Computed values

r2SCAN+U gives Sr2CrWO6 (space group I4/mmm) an atomic volume of 12.2 Å3/atom.
DFT-r2SCAN gives IrSbTe (space group P213) an energy above hull (E_hull) of 0.0 meV atom⁻¹, a cohesive energy (E_coh) of 4.46 eV per atom, a theoretical density of 10.94 g/cm³ and a formation enthalpy with spin-orbit coupling of -0.459 eV per atom. In the lab, IrSbTe (P213) shows a density of 11.2 g/cm³ (pyrite type, 298 K, ordered, X-ray density).
DFT-r2SCAN gives Cs2Al2Sb2O7 (space group P-3m1) (temp. 300 K) a median vg (heat carriers, highest-κ direction) of 1.9 km/s and a τ_median of heat carriers along the axis of largest κ of 11 ps.
HSE06 with spin–orbit coupling predicts that holes in wurtzite CuI (space group P63mc) has a thermopower at 900 K for a doping level of 1e+18 cm⁻³ of 645 μV K⁻¹, a thermopower at 900 K for a doping level of 1e+19 cm⁻³ of 447 μV K⁻¹, a thermopower at 900 K for a doping level of 1e+20 cm⁻³ of 256 μV K⁻¹ and a thermopower at 900 K for a doping level of 1e+21 cm⁻³ of 100 μV K⁻¹.
r2SCAN+rVV10 and r2SCAN predicts that CuAu-ordered InAlAs2 (space group P-4m2) has a Froehlich coupling parameter of the electron polaron of 0.126, a conduction-band polaron binding energy of 4.3 meV, an effective mass of the electron polaron of 0.093 m_e, a hole Fröhlich parameter αh of 0.248, a polaron binding energy for holes of 8.4 meV and a h⁺ polaron eff. mass of 0.39 m_e.
r2SCAN with spin–orbit coupling predicts that n-type carriers in CaLaNS (space group R3m) has a thermopower at 600 K for a doping level of 1e+18 cm⁻³ of -652 μV K⁻¹, a thermopower at 600 K for a doping level of 1e+19 cm⁻³ of -454 μV K⁻¹, a thermopower at 600 K for a doping level of 1e+20 cm⁻³ of -260 μV K⁻¹ and a thermopower at 600 K for a doping level of 1e+21 cm⁻³ of -96 μV K⁻¹.
r2SCAN with spin–orbit coupling gives holes in the valence band of MgZn2Te3 (space group Cc) a thermopower at 900 K for a doping level of 1e+18 cm⁻³ of 639 μV K⁻¹, a thermopower at 900 K for a doping level of 1e+19 cm⁻³ of 441 μV K⁻¹, a thermopower at 900 K for a doping level of 1e+20 cm⁻³ of 249 μV K⁻¹ and a thermopower at 900 K for a doping level of 1e+21 cm⁻³ of 93 μV K⁻¹.
DFT-r2SCAN predicts that K2CdAu4S4 (space group Ibam) (remark: without LO-TO splitting) has a highest-frequency Γ mode without LO–TO splitting of 353 cm-1.
r2SCAN+rVV10 gives RbEuI3 (space group Cmcm) (temp. 300 K) a frequency ω at which the normalized cumulative κL reaches 50% of 27 cm-1 and a frequency ω at which the normalized cumulative κL reaches 90% of 98 cm-1.
DFT-r2SCAN gives CoCr2SeS3 (space group Imm2) (at 600 K) a median phonon mean free path for heat conduction of 75 nm, a thermal-conductivity-weighted median phonon group velocity of 3.1 km/s and a median lifetime of heat-carrying phonons of 20 ps.
DFT-r2SCAN gives SnB4S7 (space group Pmn2_1) a switching energy barrier ΔE (upper limit) of 168 meV atom⁻¹, a polar double-well depth (upper bound) of 78.4 meV atom⁻¹ and a total-energy difference E(nonpolar reference) − E(polar) of 78.4 meV atom⁻¹.
DFT-r2SCAN predicts that Sr2Pd4ZnSi3 (space group P-4m2) has a plasma frequency along the a axis of 5.1 eV and a plasma energy along the c axis of 3.6 eV.
DFT-r2SCAN predicts that Ag2In2SiS6 (space group Cc) (remark: signs depend on the cell's orientation) has an electro-optical coefficient r11 of -2.60 pm/V, an electro-optical coefficient r42 of -2.09 pm/V, an electro-optical coefficient r53 of 1.23 pm/V, an electro-optical coefficient r31 of 1.23 pm/V, an electro-optical coefficient r23 of -1.05 pm/V and an electro-optical coefficient r13 of -1.00 pm/V.
r2SCAN with spin–orbit coupling gives n-type carriers in Sr5Te4S (space group I4/mmm) a thermopower at 900 K for a doping level of 1e+18 cm⁻³ of -625 μV K⁻¹, a thermopower at 900 K for a doping level of 1e+19 cm⁻³ of -427 μV K⁻¹, a thermopower at 900 K for a doping level of 1e+20 cm⁻³ of -236 μV K⁻¹ and a thermopower at 900 K for a doping level of 1e+21 cm⁻³ of -80 μV K⁻¹.
r2SCAN+rVV10 and r2SCAN gives ZnGa2Te2Se2 (space group C2) a Froehlich coupling parameter of the electron polaron of 0.353, a conduction-band polaron binding energy of 9.4 meV, an effective mass of the electron polaron of 0.23 m_e, a hole Fröhlich parameter αh of 0.518, a polaron binding energy for holes of 14 meV and a h⁺ polaron eff. mass of 0.33 m_e.
DFT-r2SCAN gives Ba3Sb2O6 (space group P-1) a frequency of the highest polar LO mode of 699 cm-1.